Simulation summary

## Pd7B3 (P63mc), (11-21) surface
r2SCAN meta-GGA results
surface energy: 1.63 J m-2

## Cu7Be(001) surface (P4/mmm)
r2SCAN meta-GGA results
surface energy: 1.69 J m-2

## Nd3NS3(100) surface (Pnma)
r2SCAN+rVV10 results
surface energy: 0.64 J m-2

## Ti3Re2Cd (P4/mmm), (001) surface
r2SCAN meta-GGA results
surface energy: 1.28 J m-2

## TiVO4(110) surface (C222_1)
r2SCAN+U results
surface energy: 0.90 J m-2

## In4SbP3(100) surface (Amm2)
r2SCAN+rVV10 results
surface energy: 0.68 J m-2

## α-SrTa2O6(001) surface
r2SCAN meta-GGA results
remark: perhaps lowered by a distortion
surface energy: 0.98 J m-2

## Ca2ZnAsN(11-2) surface (P2_1/m)
r2SCAN meta-GGA results
surface energy: 0.75 J m-2

## Ca7MgF16(110) surface (Fm-3m)
r2SCAN meta-GGA results
surface energy: 0.65 J m-2

## Ca2La3Ge3(11-20) surface (P6_3/mcm)
r2SCAN meta-GGA results
surface energy: 0.90 J m-2

## Zr2PtSi2(011) surface (Immm)
r2SCAN meta-GGA results
surface energy: 1.96 J m-2

## K8LiAg7Bi8Cl40(11-2) surface (C2)
r2SCAN meta-GGA results
surface energy: 0.12 J m-2

## TiRhZn(0001) surface (P-3m1)
r2SCAN meta-GGA results
surface energy: 1.67 J m-2

## MgV2O5 (Cmcm), (111) surface
r2SCAN meta-GGA results
surface energy: 0.98 J m-2

## KPaO3 (Pm-3m), (100) surface
r2SCAN meta-GGA results
remark: may be polar
surface energy: 1.43 J m-2

## Ni15O16(10-14) surface (R-3m)
r2SCAN meta-GGA results
surface energy: 1.02 J m-2